Computed values

With WC, we obtain for the (010) facet of lautite (CuAsS) (5.6 Å slab) an E_vac − E_CBM of 4.00 eV.